Simulation summary

Within PET-MAD-S 1.6 (machine-learned potential), cubic BiAgFr₂Cl₆ (space group #225) is found to have a formation energy of -1.59 eV per atom. trigonal V₃TaSi₂C₂ (space group #156) was studied in MACE-MPA-0 (machine-learned potential), where its shear modulus (Hill average) equals 107.7 GPa, its Young's modulus (Hill average) equals 274.6 GPa, its elastic constant C11 equals 336.6 GPa, its elastic constant C12 equals 126.0 GPa, its elastic constant C13 equals 157.5 GPa and its elastic constant C33 equals 279.2 GPa.